Computed values

Calculations on NbV3O10 (P4) with r²SCAN+U yield a shear modulus of 38 GPa and a Young's modulus E of 86 GPa.
Calculations on the (10-1) surface of Sn2SiS4 (P21) with r²SCAN+rVV10 yield a surface energy per unit area of 0.19 J/m^2.
With r²SCAN+rVV10, we obtain for vacancy-ordered double perovskite Cs2I6Te an atomic volume of 44.3 Å^3/atom.
With DFT (r2SCAN), we obtain for ordered Sc1.5Al0.5N (P6_3/mmc) a bulk modulus B of 134 GPa.